Simulation summary

| Formula | System | Method | Remark | Jump distance [Å] | Largest net host-atom displacement for the hop across the barrier [Å] | Single-hop migration barrier from the shallower site (coarser settings) [eV] | Activation energy for that single hop out of the deeper well (coarser computational settings) [eV] |
|---|---|---|---|---|---|---|---|
| Si₄₄O₆₆ model of amorphous SiOₓ with x = 1.5 | one Ar atom, at one cell's bottleneck, in a ring of 7 Si and 5 O atoms, centred 2.28 Å from the nearest atom of the undisturbed glass, closest contact Ar to O 2.66 Å | r2SCAN+rVV10 | the glass is a bond-switching model; the top is approximate, as no saddle converged | 6.6 | 0.3 | 1.08 | 1.37 |
| densified amorphous SiO2 | one HF molecule, at one cell's bottleneck, in a ring of 9 Si and 9 O atoms, centred 1.9 Å from the nearest atom of the undisturbed glass, closest contact H to O 1.55 Å | r2SCAN+rVV10 | the glass is a bond-switching model; a lower path may be missing | 4.2 | 0.4 | 0.41 | 0.71 |
| amorphous Y2Si2O7 | one He atom, at one cell's bottleneck, in a ring of 2 Y, 2 Si and 4 O atoms, centred 1.67 Å from the nearest atom of the undisturbed glass, closest contact He to O 2.11 Å | r2SCAN+rVV10 | a learned potential made the glass | 3.6 | 0.4 | 0.30 | 1.05 |
| GeSe₂ in non-crystalline form | one CH4 molecule, one amorphous cell, at the diffusion path's bottleneck, nearest atom 2.13 Å from its center in the gas-free matrix, minimum penetrant–matrix distance H–Se 2.56 Å | r2SCAN+rVV10 | a learned potential made the glass | 6.4 | 0.8 | 0.19 | 1.01 |
| a-SiCN:H with 21 at.% H (modeled as Si₄₆N₃₂C₂₆H₂₈) | one HCl molecule, at one cell's bottleneck, in a ring of 10 Si, 6 C and 4 N atoms, centred 1.77 Å from the nearest atom of the undisturbed glass, closest contact H to H 1.42 Å | r2SCAN+rVV10 | the glass is a bond-switching model; for the intact gas, which may also react with the glass | 4.9 | 0.4 | 0.88 | 1.02 |
| Si₂₂C₂₂O₃₃H₆₆ model of organosilicate glass (SiCOH) with a methyl-to-silicon ratio of 1 | one Kr atom, one amorphous cell, at the diffusion path's bottleneck, nearest atom 1.68 Å from its center in the gas-free matrix, minimum penetrant–matrix distance Kr–H 2.71 Å | r2SCAN+rVV10 | the glass is a bond-switching model; the gas only turns or shifts at the saddle; the top is approximate, as no saddle converged | 0.1 | 1.8 | 0.31 | 0.31 |
| GeSe in non-crystalline form | one Ar atom, at one cell's bottleneck, in a ring of 8 Ge and 5 Se atoms, centred 1.97 Å from the nearest atom of the undisturbed glass, closest contact Ar to Se 2.93 Å | r2SCAN+rVV10 | a learned potential made the glass; the top is approximate, as no saddle converged | 4.0 | 1.3 | 0.22 | 1.44 |